formula & symmetry & functional & long-wavelength limit of the optical refractive index n$_∞$ & ε$_{inf}$ & optical constant n at 589 nm & double refraction at long wavelengths & 589 nm birefringence & optical absorption edge at 1 μm⁻¹ (direct transitions only) [eV] \\
\hline
CrH$_2$Br$_6$ & C2/c, No. 15 & r2SCAN+U+rVV10 shifted to the HSE06 gap & 2.04 & 4.17 & 2.28 & 0.194 & 0.481 & 1.76 \\